Simulation summary

Compound & Symmetry & System & Functional & Remark & E_f [eV per atom] \\
\hline
LuSiNO2 & Imma & - & HSE06 & - & -2.40 \\
boron carbide (B13C2) & - & - & PET-MAD-S 1.6 (machine-learned potential) & - & -0.12 \\
CuAlS2 & P-4m2 & - & r2SCAN & - & -0.97 \\
Pb2S3 & P2_1/c & - & PBEsol & - & -0.19 \\
Sc2NiIn8 & P4/mmm & - & r2SCAN+rVV10 & - & -0.37 \\
Nb4VC4 & I4/m & - & r2SCAN & - & -0.70 \\
CaAuHg3 & I4mm & - & vdW-DF3-opt2 & - & -0.32 \\
TiSn4C5 & P3m1 & - & r2SCAN+rVV10 & - & 0.49 \\
Ba7Ga3O2 & Cmmm & - & PBEsol & - & -1.04 \\
MgCo2Pb & P4/mmm & - & LDA & - & 0.19 \\
Mn6AlGe & P-6m2 & - & r2SCAN & not the ground state & -0.11 \\
In2BiSe & Fd-3m & - & HSE06 & doubtful: it includes the strain energy of another functional's geometry & -0.17 \\
Hf3Ru4Ge4 & Immm & - & rSCAN & doubtful: it includes the strain energy of another functional's geometry & -0.59 \\
W3Se2Te4 & P-6m2 & - & rVV10 & - & -0.10 \\
Cu4AlGa3Te8 & P1 & - & r2SCAN & doubtful: it includes the strain energy of another functional's geometry & -0.27 \\
Pt4Cd3Al & I4/mmm & - & HSE06 & - & -0.63 \\
PdSnSe4 & C2/m & initially C2/m & HSE06 & doubtful: it includes the strain energy of another functional's geometry & -0.35 \\
Ta3Hf2W3 & Immm & - & PET-OMat-S (machine-learned potential) & - & 0.04 \\
rocksaline MgWN2 & - & - & HSE06 & doubtful: it includes the strain energy of another functional's geometry & -0.98 \\
Ba3CaTe4 & P4/mmm & - & PET-OMat-S (machine-learned potential) & - & -1.72 \\
TiIrGe & P-6m2 & - & r2SCAN & - & -0.75 \\
Mg2ZnCdO4 & P1 & P1 configuration & vdW-DF2 & - & -2.19 \\
Sc5Ag4Sn & P4/mmm & - & HSE06 & - & -0.35 \\
Li9NO3 & Pm-3m & - & MACE-MPA-0+D3(BJ) (machine-learned potential) & - & -1.44 \\